## Li$_3$Hg$_2$In$_3$Se$_3$S$_5$ (P1, no. 1)
HLE16 results
electron effective mass: 0.34 mₑ

## SnTeS$_4$, neutral Te$_{\mathrm{S}}$ defect (next to 1 Sn and 2 Te) in a sheet, cell size N$_{atoms}$ = 36
DFT (r2SCAN) results
remark: doubtful
ionization potential (IP): 6.11 eV

## IrNi (R$\bar{3}$m, no. 166), (10$\bar{1}$0) surface plane, d$_{slab}$ = 5.3 Å
hybrid DFT (HSE06) results
theoretical bandgap: 0.00 eV

## Ba$_5$Ag$_3$ (Fmmm, no. 69), Mg$_{\mathrm{Ag}}$ defect (10-fold site), 1 in every 12 substituted
HSE12s results
N(E) within ~0.4 eV of E$_F$: 0.891 states/eV per atom

## Ti$_5$VRh$_6$ (Immm, no. 71), (001) surface plane, d$_{slab}$ = 6.0 Å
hybrid DFT (HSE06) results
remark: doubtful: it includes the strain energy of another functional's geometry
surface energy γ: 2.33 J m⁻²

## ZrNbB2 (Amm2)
DFT (r2SCAN) results
N(E) within ~0.4 eV of E$_F$: 0.377 states/eV per atom

## K$_4$Mg$_4$As$_2$BiSb (I4mm, no. 107)
hybrid DFT (HSE06) results
V/N: 29.9 Å³/atom

## TaRuCoGa (F$\bar{4}$3m, no. 216), (110) surface plane, d$_{slab}$ = 6.4 Å
DFT-PBEsol results
magnetic moment per atom: 0.00 μ_B/atom

## Ti2V2CrC5 (R3m), neutral C vacancy (next to 3 Cr and 3 V), 40-atom cell, from the pure elements
DFT-PBEsol results
remark: doubtful: the cells may differ in a second way, such as a distortion that only some of them made, so their differences needn't come from the stated change
defect formation enthalpy ΔH$_f$: -0.96 eV

## SnHgS2 (P-3m1), (11-20) surface, 7.3 Å film
rev-vdW-DF2 results
surface energy γ: 0.41 J m⁻²

## CuAu$_5$Sn$_4$ (I4, no. 79)
hybrid DFT (HSE06) results
remark: doubtful: it includes the strain energy of another functional's geometry
formation energy from the elements: -0.06 eV atom⁻¹

## VMo$_4$ (C2/m, no. 12), (010) surface plane, d$_{slab}$ = 8.7 Å
hybrid DFT (HSE06) results
remark: doubtful: it includes the strain energy of another functional's geometry
surface energy γ: 3.25 J m⁻²

## Cs4SeSO6 (P3m1)
DFT-PBEsol results
electron effective mass: 1.44 mₑ

## Al5S8 (F-43m), (001) surface, 14.7 Å film
DFT (r2SCAN) results
mean distance to the closest neighbouring atom: 2.309 Å
film thickness (nucleus to nucleus): 12.78 Å
minimum atomic pair distance r$_{min}$: 2.227 Å

## TaNb$_2$WS$_8$ (P$\bar{6}$m2, no. 187), Se$_{\mathrm{S}}$ defect (site 3 of 4), 1 in every 32 substituted
HSE06+D3(BJ) results
remark: doubtful: the cell isn't fully relaxed
energy of substitution: 0.30 eV

## ordered Hf$_{0.25}$Ti$_{1.75}$N (Imm2, no. 44), neutral V$_{\mathrm{N}}$ defect (site 3 of 3), 36-atom simulation cell, with respect to the elemental phases
hybrid DFT (HSE06) results
remark: doubtful: it includes the strain energy of another functional's geometry
defect formation enthalpy ΔH$_f$: 4.24 eV

## LaRh$_4$Sn$_6$ (I$\bar{4}$2m, no. 121), In$_{\mathrm{Sn}}$ defect (site 1 of 2), 1 in every 18 substituted
r²SCAN+SOC results
remark: doubtful: it includes the strain energy of another functional's geometry
energy of substitution: -0.34 eV

## LaTaN$_2$O (P2$_1$/m, no. 11), C$_{\mathrm{N}}$ defect (4-fold site), 1 in every 12 substituted
hybrid DFT (HSE06) results
a: 5.878 Å
length of lattice vector b: 3.925 Å
cell length c: 8.130 Å
mean distance between the dopant and the closest atom: 2.046 Å
ΔV$_{atom}$/V$_{atom}$: 0.389 %

## Ca$_2$Mg$_2$CuP$_3$ (P6$_3$/mmc, no. 194), neutral P$_{\mathrm{Cu}}$ defect, 48-atom simulation cell, with respect to the elemental phases
SevenNet-l3i5+D3(BJ) (machine-learned potential) results
defect formation enthalpy ΔH$_f$: 1.08 eV

## Fr$_2$GeAs$_2$ (Ibam, no. 72)
HISS results
theoretical E$_g$ (direct): 1.778 eV
orientationally averaged effective hole mass (harmonic average): 0.918 mₑ

## MoAl$_5$ (P6$_3$22, no. 182), Sb$_{\mathrm{Al}}$ defect (site 1 of 3), 1 in every 30 substituted
r²SCAN-L results
N(E) within ~0.4 eV of E$_F$: 0.232 states/eV per atom

## TaMoRh$_8$ (Cmmm, no. 65)
vdW-DF-cx results
N(E) within ~0.4 eV of E$_F$: 1.151 states/eV per atom

## SmCo2Ge2 (I4/mmm)
DFT-PBEsol results
formation energy from the elements: -0.60 eV atom⁻¹

## K$_5$LiSbAs (R3m, no. 160)
DFT-PBEsol results
crystal density: 2.416 g/cm³
mean distance to the closest neighbouring atom: 3.125 Å
a: 5.799 Å
cell length c: 28.26 Å
average nearest-neighbor distance for antimony atoms: 2.654 Å
average nearest-neighbor distance for arsenic atoms: 2.434 Å